Simulation summary

According to transition-state theory on optB88-vdW//r2SCAN+rVV10, (cyclopentadienyl)tris(dimethylamido)hafnium adsorbed on a full inhibitor layer of benzenethiol (bound by PhSH → C6H5* + S* + ½ H2; 2.0 per nm²), less one molecule per cell, on pristine W(110) (A = 1.48 nm² per cell) (remark: not checked against measurements; with estimated vibrations) has a Arrhenius activation energy of molecular desorption (250 °C) of 1.44 eV, a log10 of the rate constant of molecular desorption in s⁻¹ (150 °C) of 6.9, a log10 of the rate constant of molecular desorption in s⁻¹ (250 °C) of 10.2 and a log10 of the rate constant of molecular desorption in s⁻¹ (350 °C) of 12.4.

At the transition-state theory on optB88-vdW//r2SCAN+rVV10 level, tricarbonyl(cycloheptatriene)molybdenum adsorbed on a full inhibitor layer of (dimethylamino)trimethylsilane (bound by SiMe3(NMe2) + H* → SiC3H9* + C2H7N; 2.7 per nm²), less one molecule per cell, on amorphous Al2O3 with 7.2 OH per 100 Å² of surface (A = 1.11 nm² per cell) (remark: not checked against measurements; one patch of a glass that a learned potential made; the slab has a lower form; with estimated vibrations) shows a Arrhenius activation energy of molecular desorption (250 °C) of 1.15 eV, a log10 of the rate constant of molecular desorption in s⁻¹ (150 °C) of 6.2, a log10 of the rate constant of molecular desorption in s⁻¹ (250 °C) of 8.8 and a log10 of the rate constant of molecular desorption in s⁻¹ (350 °C) of 10.6.

At the transition-state theory on r2SCAN+rVV10 level, Hf(NO3)4 adsorbed on a full inhibitor layer of acetic acid (bound by AcOH + NH2* → C2H3O2* + NH3; 4.3 per nm²) on NH2/NH-terminated amorphous Si3N4 (4.3 NH2/nm², 4.3 NH/nm²) (A = 1.16 nm² per cell) (remark: not checked against measurements; one patch of a glass that a learned potential made; the slab has a lower form; with estimated vibrations) shows a Arrhenius activation energy of molecular desorption (250 °C) of 1.27 eV, a log10 of the prefactor of molecular desorption in s⁻¹ (250 °C) of 20.5, a log10 of the rate constant of molecular desorption in s⁻¹ (150 °C) of 5.4, a log10 of the rate constant of molecular desorption in s⁻¹ (250 °C) of 8.3 and a log10 of the rate constant of molecular desorption in s⁻¹ (350 °C) of 10.3.

According to transition-state theory on rev-vdW-DF2//r2SCAN+rVV10, MoO2Cl2 adsorbed on a full inhibitor layer of (dimethylamino)trimethylsilane (bound by SiMe3(NMe2) → SiC5H14N* + ½ H2; 2.0 per nm²), less one molecule per cell, on bare Co(0001) (1.47 nm² cell) (remark: not checked against measurements; with estimated vibrations) has a Arrhenius activation energy of molecular desorption (400 °C) of 2.36 eV, a log10 of the rate constant of molecular desorption in s⁻¹ (250 °C) of -5.6, a log10 of the rate constant of molecular desorption in s⁻¹ (400 °C) of -0.5 and a log10 of the rate constant of molecular desorption in s⁻¹ (550 °C) of 2.7.

At the transition-state theory on rev-vdW-DF2//r2SCAN+rVV10 level, butanethiol adsorbed on hydroxylated rutile SnO2(110), with 4.7 terminal OH and 4.7 bridging OH per nm² (1.29 nm² cell) (remark: not checked against measurements; sensitive to the slab's thickness) shows a Arrhenius activation energy of molecular desorption (250 °C) of 0.49 eV, a log10 of the rate constant of molecular desorption in s⁻¹ (150 °C) of 11.3 and a log10 of the rate constant of molecular desorption in s⁻¹ (250 °C) of 12.4.

At the transition-state theory on rev-vdW-DF2//r2SCAN+rVV10 level, tetraisopropoxohafnium adsorbed on AlN(0001) with 0.75 ML NH2 + 0.25 ML NH3 on the surface Al atoms (A = 1.00 nm² per cell) (remark: not checked against measurements; crowded by its periodic images; the polar slab has an unscreened field) shows a Arrhenius activation energy of molecular desorption (250 °C) of 1.04 eV, a log10 of the rate constant of molecular desorption in s⁻¹ (150 °C) of 8.4, a log10 of the rate constant of molecular desorption in s⁻¹ (250 °C) of 10.8 and a log10 of the rate constant of molecular desorption in s⁻¹ (350 °C) of 12.4.

According to transition-state theory on ωB97M-V//r2SCAN+rVV10, tetrakis(dimethylamido)hafnium adsorbed on a full inhibitor layer of (diethylamino)trimethylsilane (bound by SiMe3(NEt2) + H* → SiC3H9* + C4H11N; 2.5 per nm²) on amorphous HfO2 with 6.7 OH per 100 Å² of surface (A = 1.19 nm² per cell) (remark: not checked against measurements; one patch of a glass that a learned potential made; with estimated vibrations) has a Arrhenius activation energy of molecular desorption (250 °C) of 0.90 eV, a log10 of the rate constant of molecular desorption in s⁻¹ (150 °C) of 8.3, a log10 of the rate constant of molecular desorption in s⁻¹ (250 °C) of 10.4 and a log10 of the rate constant of molecular desorption in s⁻¹ (350 °C) of 11.8.

According to transition-state theory on rev-vdW-DF2//r2SCAN+rVV10, bis(ethylcyclopentadienyl)ruthenium adsorbed on a full inhibitor layer of C6H6 (bound by C6H6 → C6H6*; 2.5 per nm²) on pristine Ru(0001) (A = 1.57 nm² per cell) (remark: not checked against measurements; with estimated vibrations) has a Arrhenius activation energy of molecular desorption (250 °C) of 0.58 eV, a log10 of the rate constant of molecular desorption in s⁻¹ (150 °C) of 11.3 and a log10 of the rate constant of molecular desorption in s⁻¹ (250 °C) of 12.6.

At the transition-state theory on optB88-vdW//r2SCAN+rVV10 level, HfCl4 adsorbed on a full inhibitor layer of acetic acid (bound by AcOH + OH* → C2H3O2* + H2O; 4.1 per nm²), less one molecule per cell, on amorphous TiO2 with 4.1 OH per 100 Å² of surface (A = 1.46 nm² per cell) (remark: not checked against measurements; one patch of a glass that a learned potential made; with estimated vibrations) shows a Arrhenius activation energy of molecular desorption (250 °C) of 1.19 eV, a log10 of the rate constant of molecular desorption in s⁻¹ (150 °C) of 3.1, a log10 of the rate constant of molecular desorption in s⁻¹ (250 °C) of 5.9 and a log10 of the rate constant of molecular desorption in s⁻¹ (350 °C) of 7.7.

At the transition-state theory on rev-vdW-DF2//r2SCAN+rVV10 level, bis(cyclopentadienyl)dimethylhafnium adsorbed on a full inhibitor layer of bis(dimethylamino)dimethylsilane (bound by SiMe2(NMe2)2 + H* → SiC4H12N* + C2H7N; 2.1 per nm²) on amorphous SiO2 with 4.1 OH per 100 Å² of surface (A = 1.45 nm² per cell) (remark: not checked against measurements; one patch of a glass that a learned potential made; the slab has a lower form; with estimated vibrations) shows a Arrhenius activation energy of molecular desorption (250 °C) of 0.68 eV, a log10 of the rate constant of molecular desorption in s⁻¹ (150 °C) of 9.7, a log10 of the rate constant of molecular desorption in s⁻¹ (250 °C) of 11.3 and a log10 of the rate constant of molecular desorption in s⁻¹ (350 °C) of 12.3.

At the transition-state theory on optB88-vdW//r2SCAN+rVV10 level, tricarbonyl(trimethylenemethane)ruthenium adsorbed on a full inhibitor layer of thiophene (bound by thiophene → C4H3S* + ½ H2; 3.9 per nm²), less one molecule per cell, on bare TiN(100) slab (A = 1.78 nm² per cell) (remark: not checked against measurements; with estimated vibrations) shows a Arrhenius activation energy of molecular desorption (250 °C) of 1.29 eV, a log10 of the rate constant of molecular desorption in s⁻¹ (150 °C) of 2.1, a log10 of the rate constant of molecular desorption in s⁻¹ (250 °C) of 5.0 and a log10 of the rate constant of molecular desorption in s⁻¹ (350 °C) of 7.0.

At the transition-state theory on ωB97M-V//r2SCAN+rVV10 level, tetrakis(ethylmethylamido)hafnium adsorbed on dimerized Si(100)-(2×1) surface saturated with one H atom per dimer atom (A = 1.18 nm² per cell) (remark: not checked against measurements) shows a Arrhenius activation energy of molecular desorption (250 °C) of 0.91 eV, a log10 of the rate constant of molecular desorption in s⁻¹ (150 °C) of 8.8, a log10 of the rate constant of molecular desorption in s⁻¹ (250 °C) of 10.9 and a log10 of the rate constant of molecular desorption in s⁻¹ (350 °C) of 12.3.

According to transition-state theory on r2SCAN+rVV10, MoCl5 adsorbed on a full inhibitor layer of acetic acid (bound by AcOH → C2H3O2* + H*; 3.2 per nm²), less one molecule per cell, on bare C54-TiSi2(001) (1.57 nm² cell) (remark: not checked against measurements; the slab has a lower form; with estimated vibrations) has a Arrhenius activation energy of molecular desorption (400 °C) of 3.92 eV, a log10 of the prefactor of molecular desorption in s⁻¹ (400 °C) of 19.4, a log10 of the rate constant of molecular desorption in s⁻¹ (250 °C) of -18.4, a log10 of the rate constant of molecular desorption in s⁻¹ (400 °C) of -10.0 and a log10 of the rate constant of molecular desorption in s⁻¹ (550 °C) of -4.6.

According to transition-state theory on ωB97M-V//r2SCAN+rVV10, tricarbonyl(trimethylenemethane)ruthenium adsorbed on a full inhibitor layer of trimethoxy(propyl)silane (bound by Si(nPr)(OMe)3 + H* → SiC5H13O2* + CH4O; 1.6 per nm²), less one molecule per cell, on amorphous Ta2O5 with 4.7 OH per 100 Å² of surface (A = 1.27 nm² per cell) (remark: not checked against measurements; one patch of a glass that a learned potential made; the slab has a lower form; with estimated vibrations) has a Arrhenius activation energy of molecular desorption (250 °C) of 0.65 eV, a log10 of the rate constant of molecular desorption in s⁻¹ (150 °C) of 9.8, a log10 of the rate constant of molecular desorption in s⁻¹ (250 °C) of 11.3 and a log10 of the rate constant of molecular desorption in s⁻¹ (350 °C) of 12.3.

At the transition-state theory on r2SCAN+rVV10 level, MoCl5 adsorbed on a full inhibitor layer of acetic acid (bound by AcOH → C2H3O2* + ½ H2; 7.2 per nm²) on bare Pt(111) (1.67 nm² cell) (remark: not checked against measurements; each molecule is taken to wait as the bound ion; the adsorbed precursor is ionized, so this holds only at about one per cell; with estimated vibrations) shows a Arrhenius activation energy of molecular desorption (400 °C) of 1.40 eV, a log10 of the prefactor of molecular desorption in s⁻¹ (400 °C) of 16.8, a log10 of the rate constant of molecular desorption in s⁻¹ (250 °C) of 3.4, a log10 of the rate constant of molecular desorption in s⁻¹ (400 °C) of 6.4 and a log10 of the rate constant of molecular desorption in s⁻¹ (550 °C) of 8.3.

According to transition-state theory on optB88-vdW//r2SCAN+rVV10, tetrakis(dimethylamido)hafnium adsorbed on a full inhibitor layer of (dimethylamino)trimethylsilane (bound by SiMe3(NMe2) + H* → SiC3H9* + C2H7N; 2.7 per nm²) on Mo native oxide, modeled as a-MoO3 with 4.1 OH/nm² (A = 1.46 nm² per cell) (remark: not checked against measurements; one patch of a glass that a learned potential made; with estimated vibrations) has a Arrhenius activation energy of molecular desorption (250 °C) of 0.96 eV, a log10 of the rate constant of molecular desorption in s⁻¹ (150 °C) of 7.6, a log10 of the rate constant of molecular desorption in s⁻¹ (250 °C) of 9.8 and a log10 of the rate constant of molecular desorption in s⁻¹ (350 °C) of 11.3.

According to transition-state theory on r2SCAN+rVV10, TiCl4 adsorbed on Ru(0001) surface covered by disordered RuO2 with 3.8 OH/nm² (Ru native-oxide model) (A = 1.57 nm² per cell) (remark: not checked against measurements; a structure isn't fully relaxed; one patch of a glass that a learned potential made; the reference surface relaxed to a lower form) has a Arrhenius activation energy of molecular desorption (250 °C) of 2.11 eV, a log10 of the prefactor of molecular desorption in s⁻¹ (250 °C) of 17.2, a log10 of the rate constant of molecular desorption in s⁻¹ (150 °C) of -8.0, a log10 of the rate constant of molecular desorption in s⁻¹ (250 °C) of -3.1, a log10 of the rate constant of molecular desorption in s⁻¹ (350 °C) of 0.1 and a log10 of the rate constant of molecular desorption in s⁻¹ (450 °C) of 2.4.

According to transition-state theory on r2SCAN+rVV10, Mo(CO)6 adsorbed on a full inhibitor layer of pivalic acid (bound by tBuCOOH → C5H9O* + O* + ½ H2; 2.6 per nm²), less one molecule per cell, on bare Mo(110) (1.54 nm² cell) (remark: not checked against measurements; with estimated vibrations) has a Arrhenius activation energy of molecular desorption (250 °C) of 0.94 eV, a log10 of the prefactor of molecular desorption in s⁻¹ (250 °C) of 20.5, a log10 of the rate constant of molecular desorption in s⁻¹ (150 °C) of 9.3, a log10 of the rate constant of molecular desorption in s⁻¹ (250 °C) of 11.5 and a log10 of the rate constant of molecular desorption in s⁻¹ (350 °C) of 12.9.